First-principles data

AlAg₈Ca₃ (space group #160) was studied in r2SCAN, where its ρλ along the worst axis equals 23.1 ×10⁻¹⁶ Ω m².
Gd₂CuS₂O₁₄Te₂ (space group #2) was studied in r2SCAN+U, where its local magnetic moment on Gd equals 6.87 μB and its local magnetic moment on Cu equals 0.72 μB.
Mn₄MgCuO₈ (space group #1) was studied in r2SCAN+U, where its energy above the ground-state hull equals 42 meV atom⁻¹ and its density ρ equals 4.78 g/cm3.
Within r2SCAN, ScZr2Rh (space group I4/mmm) is found to have an unscreened intraband plasma energy of 3.84 eV, a minimum principal-axis bare plasma energy ħω_p,min of 2.86 eV, a lowest plasmon excitation energy of 14.16 eV, a plasmonic figure of merit −ε′/ε″ at 633 nm of 0.23, an absorptance averaged over the solar spectrum in the opaque limit of 39 % and a T_lum (film thickness 10 nm) of 24 %.